Y4O5S (P-3m1) by DFT-HSE06 => calculated band gap 4.3 eV
Rb2P2S6 (Immm) by DFT-HSE06 => calculated band gap 2.7 eV
sodium peroxide (P6/m) by DFT-HSE06 => calculated band gap 2.9 eV
mercury(I) sulfate (C2) by r2SCAN+rVV10 => calculated band gap 2.6 eV